Compound & Space group & Functional & Formation energy per atom [eV/atom] \\
\hline
monoclinic Mo4TaS10 & Cm, No. 8 & rVV10 & -1.0 \\